Simulation summary

GGA-PBE predicts that RhCo (space group P-6m2) (+2% biaxial strain in the (0001) plane) (remark: doubtful) has a D(E) averaged from about 0.2 eV below to about 0.2 eV above E_F of 1.043 states/eV per atom.

revTPSS predicts that B2 RuAl (space group Pm-3m) ((001)-plane biaxial strain: -1.2%) has a D(E) averaged from about 0.2 eV below to about 0.2 eV above E_F of 0.765 states/eV per atom, an average v_F of 5.687 10⁵ m/s, an elastic strain energy of 4.479 meV atom⁻¹ and a mean in-plane stress (negative in compression) of -4.504 GPa.

r2SCAN+D3(BJ) predicts that Cu3Ge (space group P-6m2) has a D(E) averaged from about 0.2 eV below to about 0.2 eV above E_F of 0.295 states/eV per atom.

r²SCAN predicts that PdAu (space group R-3m) has a D(E) averaged from about 0.2 eV below to about 0.2 eV above E_F of 0.578 states/eV per atom and an average v_F of 5.523 10⁵ m/s.

r²SCAN predicts that TiOsP (space group P-62m) (-2% biaxial strain in the (10-10) plane) (remark: doubtful: the average over energy may be far from the value at the Fermi level itself, and can even change the other way) has a D(E) averaged from about 0.2 eV below to about 0.2 eV above E_F of 0.662 states/eV per atom.

GGA-PBEsol predicts that VNbO4 (space group I-4m2) ((100)-plane biaxial strain: +1%) has a D(E) averaged from about 0.2 eV below to about 0.2 eV above E_F of 0.564 states/eV per atom, a DOS spin polarization near E_F of 89.41 %, a largest local magnetic moment (spin contribution) of 1.660 μ_B, an elastic strain energy of 1.467 meV atom⁻¹ and a mean in-plane stress (negative in compression) of 2.354 GPa.

r²SCAN predicts that TaNi3Cu3Ga (space group Pmmm) (-2.4% uniaxial strain parallel to [100]) has a D(E) averaged from about 0.2 eV below to about 0.2 eV above E_F of 0.940 states/eV per atom.

DFT-LDA predicts that ScTaCd2As2 (space group F222) has a D(E) averaged from about 0.2 eV below to about 0.2 eV above E_F of 0.748 states/eV per atom.

DFT-LDA predicts that ZrMoN2 (space group P-3m1) (pressure: 5 GPa) (remark: doubtful) has a D(E) averaged from about 0.2 eV below to about 0.2 eV above E_F of 0.305 states/eV per atom.

LAK predicts that NiIn2 (space group P-3m1) has a D(E) averaged from about 0.2 eV below to about 0.2 eV above E_F of 0.549 states/eV per atom and an average v_F of 6.288 10⁵ m/s.

r²SCAN gives CrReS6 (space group P4/m) (pressure: 20 GPa) a D(E) averaged from about 0.2 eV below to about 0.2 eV above E_F of 0.371 states/eV per atom.

GGA-PBEsol predicts that La3Tl (space group Pm-3m) (-1.2% biaxial strain in the (001) plane) has a D(E) averaged from about 0.2 eV below to about 0.2 eV above E_F of 1.305 states/eV per atom, an average v_F of 2.932 10⁵ m/s, an elastic strain energy of 1.411 meV atom⁻¹ and a mean in-plane stress (negative in compression) of -0.720 GPa.

DFT-LDA predicts that moncheite (PtTe2) ((10-10)-plane biaxial strain: +2%) has a D(E) averaged from about 0.2 eV below to about 0.2 eV above E_F of 0.425 states/eV per atom, an elastic strain energy of 7.101 meV atom⁻¹ and a mean in-plane stress (negative in compression) of 2.343 GPa.

MS2 gives TiV (space group P-6m2) a D(E) averaged from about 0.2 eV below to about 0.2 eV above E_F of 1.636 states/eV per atom and an average v_F of 2.552 10⁵ m/s.

GGA-PBE gives ZrNbCl6 (space group Fm-3m) a D(E) averaged from about 0.2 eV below to about 0.2 eV above E_F of 0.696 states/eV per atom.

r²SCAN predicts that CoRu (space group R-3m) (remark: not the ground state) has a D(E) averaged from about 0.2 eV below to about 0.2 eV above E_F of 1.261 states/eV per atom and an average v_F of 4.131 10⁵ m/s.